Computed values

According to PBEsol at r²SCAN's lattice, the V_B-H_i complex in cubic BN (charge -2, C3v symmetry) has a length of the defect's H-N bond of 1.079 Å and a H···A distance (A = nearest acceptor faced by the defect H, here N) of 1.926 Å.